Simulation summary

Formula, Case, Functional, E_step(unrelaxed) − E_step(relaxed) per step period [meV], Total coordination deficit per step period relative to the terraces (r_cut = 2.76 Å), Unit cell length along the step edge [Å], Height of the surface step [Å]
CoSi₂, "B-steps, running along a close-packed direction with triangular microfacets, on the (111) surface, structure: fluorite (C1), reconstruction: none, terrace termination: full Si-Co-Si layer, step height: one layer, vicinal surface: (221), terrace width: 10.8 Å, edge termination: third lowest in PBEsol energy at mid-range μ, least coordinated atom: Co (CN 4), Si deficiency relative to bulk and terraces: 1 per period", PBEsol, 113, 3.33, 3.76, 3.07